Formula & Symmetry & Case & Theory & Remark & Result \\
\hline
ScTi$_{3}$N$_{4}$ & No. 166 & - & PBE & - & mean density of states in a window of roughly ±0.4 eV centred on E$_{F}$ 0.365 states/eV per atom; G$_{Hill}$ 181.3 GPa; Young's modulus (Voigt–Reuss–Hill average) 440.2 GPa; elastic stiffness coefficient c$_{11}$ 490.9 GPa; elastic stiffness coefficient c$_{12}$ 132.1 GPa; elastic stiffness coefficient c$_{13}$ 144.4 GPa \\
PtNiCuAl$_{3}$ & No. 160 & zinc substitutional on aluminum (next to 3 Al, 3 Cu, 3 Ni and 1 Pt), 1 in 12 & PBEsol & - & mean density of states in a window of roughly ±0.4 eV centred on E$_{F}$ 0.514 states/eV per atom \\
HfZrN2 & P4/mmm & V substituting for Hf, 1 in 8 & PBE & - & mean density of states in a window of roughly ±0.4 eV centred on E$_{F}$ 0.328 states/eV per atom; spin polarisation in the vicinity of the Fermi level 2.36 % \\
Ti2CoNiSi2 & Pmn21 & - & MS2 & - & mean density of states in a window of roughly ±0.4 eV centred on E$_{F}$ 0.616 states/eV per atom \\
Hf$_{4}$AlN$_{3}$ & No. 194 & silicon substitutional on aluminum, 16.7% Si & PBE & - & mean density of states in a window of roughly ±0.4 eV centred on E$_{F}$ 0.262 states/eV per atom \\
Li2AgAl & F-43m & - & LDA & - & mean density of states in a window of roughly ±0.4 eV centred on E$_{F}$ 0.337 states/eV per atom \\
PdPtGe & P1 & Bi substituting for Ge (site 1 of 3), 1 in 9 & r2SCAN & - & mean density of states in a window of roughly ±0.4 eV centred on E$_{F}$ 0.207 states/eV per atom \\
hexagonal ReB2 & P63/mmc & W substituting for Re, 1 in 8 & r²SCAN+SOC & - & mean density of states in a window of roughly ±0.4 eV centred on E$_{F}$ 0.223 states/eV per atom \\
Ta$_{2}$Mo$_{2}$CN$_{3}$ & No. 156 & neutral molybdenum vacancy (site 1 of 2), 32-atom cell & LDA & - & mean density of states in a window of roughly ±0.4 eV centred on E$_{F}$ 0.408 states/eV per atom \\
Pb$_{2}$Si$_{4}$C$_{3}$Ge$_{3}$ & No. 8 & - & r²SCAN+D3(BJ) & - & mean density of states in a window of roughly ±0.4 eV centred on E$_{F}$ 0.167 states/eV per atom \\
Hf$_{5}$GaSn$_{3}$ & No. 193 & - & r²SCAN+SOC & - & mean density of states in a window of roughly ±0.4 eV centred on E$_{F}$ 0.515 states/eV per atom \\
WHf$_{3}$S$_{5}$Se$_{3}$ & No. 6 & - & PBE+D3(BJ) & - & mean density of states in a window of roughly ±0.4 eV centred on E$_{F}$ 0.380 states/eV per atom \\
ZrFe$_{6}$Si$_{5}$Ge & No. 187 & - & PBEsol & not the ground state & mean density of states in a window of roughly ±0.4 eV centred on E$_{F}$ 0.877 states/eV per atom; spin polarisation in the vicinity of the Fermi level -43.23 %; largest local magnetic moment (spin contribution) 1.236 μB; mixing enthalpy with respect to P6/mmm ZrFe$_{6}$Ge$_{6}$ and P6/mmm ZrFe$_{6}$Si$_{6}$ 6.870 meV/atom \\
ordered Ge$_{0.5}$Si$_{1.5}$C$_{3}$ & No. 8 & gallium substitutional on silicon (site 3 of 3), 8.33% Ga & PBE & - & mean density of states in a window of roughly ±0.4 eV centred on E$_{F}$ 0.148 states/eV per atom \\
Nb$_{5}$CrGa$_{2}$ & No. 115 & - & RPBE & - & mean density of states in a window of roughly ±0.4 eV centred on E$_{F}$ 1.090 states/eV per atom; spin polarisation in the vicinity of the Fermi level -17.07 %; largest local magnetic moment (spin contribution) 1.471 μB \\
Si3CGe2 & I-4m2 & Sb substituting for Ge, 25% Sb & LDA & - & mean density of states in a window of roughly ±0.4 eV centred on E$_{F}$ 0.214 states/eV per atom \\
ordered V$_{6}$Cd$_{0.5}$Hg$_{0.5}$Ge & No. 202 & - & PBE & doubtful & mean density of states in a window of roughly ±0.4 eV centred on E$_{F}$ 1.379 states/eV per atom \\
AlB2-type MgB2 & P6/mmm & - & PBE & - & mean density of states in a window of roughly ±0.4 eV centred on E$_{F}$ 0.223 states/eV per atom \\
HfZrCN & P4/mmm & - & PBE & - & mean density of states in a window of roughly ±0.4 eV centred on E$_{F}$ 0.219 states/eV per atom \\
Hf3MoW2C3N3 & P31m & - & PBE & - & mean density of states in a window of roughly ±0.4 eV centred on E$_{F}$ 0.364 states/eV per atom \\
Cu$_{3}$Al$_{5}$ & No. 25 & neutral aluminum vacancy (site 2 of 4), 32-atom cell & PW91 & - & mean density of states in a window of roughly ±0.4 eV centred on E$_{F}$ 0.335 states/eV per atom \\
PtSTe & No. 164 & neutral sulfur-on-platinum antisite defect (next to 6 S), 24-atom cell & r2SCAN & - & mean density of states in a window of roughly ±0.4 eV centred on E$_{F}$ 0.324 states/eV per atom \\
BePbAsP & No. 160 & - & PBE & - & mean density of states in a window of roughly ±0.4 eV centred on E$_{F}$ 0.136 states/eV per atom \\
ZrTa$_{2}$C$_{3}$ & No. 164 & tungsten substitutional on tantalum, 1 in 8 & optB88-vdW & - & mean density of states in a window of roughly ±0.4 eV centred on E$_{F}$ 0.308 states/eV per atom \\
YSc$_{4}$N$_{5}$ & No. 139 & neutral nitrogen vacancy (next to 5 Sc and 1 Y), 50-atom cell & PBEsol & - & mean density of states in a window of roughly ±0.4 eV centred on E$_{F}$ 0.133 states/eV per atom \\
ordered Ta$_{0.5}$Nb$_{0.5}$P & No. 8 & neutral phosphorus vacancy (site 2 of 6), 36-atom cell & r²SCAN+rVV10 & - & mean density of states in a window of roughly ±0.4 eV centred on E$_{F}$ 0.281 states/eV per atom \\
V$_{2}$AlC MAX phase & No. 194 & neutral aluminum-on-vanadium antisite defect, 32-atom cell & MS2 & - & mean density of states in a window of roughly ±0.4 eV centred on E$_{F}$ 0.511 states/eV per atom \\
Hf$_{2}$Zr$_{3}$Al & No. 155 & niobium substitutional on hafnium, 1 in 8 & PBEsol & - & mean density of states in a window of roughly ±0.4 eV centred on E$_{F}$ 0.915 states/eV per atom \\
MoVS$_{4}$ & No. 187 & - & LDA & - & mean density of states in a window of roughly ±0.4 eV centred on E$_{F}$ 0.375 states/eV per atom; spin polarisation in the vicinity of the Fermi level -8.48 %; largest local magnetic moment (spin contribution) 0.403 μB \\
Si$_{3}$C & No. 31 & - & PBEsol & - & mean density of states in a window of roughly ±0.4 eV centred on E$_{F}$ 0.142 states/eV per atom \\
cubic perovskite SrFeO3 & Pm-3m & La substituting for Sr, 14.3% La & PBEsol & - & mean density of states in a window of roughly ±0.4 eV centred on E$_{F}$ 0.255 states/eV per atom; spin polarisation in the vicinity of the Fermi level -30.20 %; net magnetic moment of the simulation cell (spin only) 24.47 μB; largest local magnetic moment (spin contribution) 2.927 μB \\
antiperovskite Sc$_{3}$AlC & No. 221 & neutral carbon vacancy, 40-atom cell & vdW-DF-C09 & - & mean density of states in a window of roughly ±0.4 eV centred on E$_{F}$ 0.377 states/eV per atom \\